Simulation summary

orthorhombic antimony trisulfide (Sb2S3) [#62], sheet, 2 ML by PBE+D3 → ionization energy 5.21 eV
Ga5P2As2Sb [Imm2], (100) surface, 8.0 Å film by HSE06+D3(BJ)-ATM → ionization energy 5.05 eV